First-principles data

## Ag in Fm-3m, Pd on Ag's site
r2SCAN + defect scattering theory results
dilute-limit defect resistivity per at.%: 0.401 μΩ cm per at.%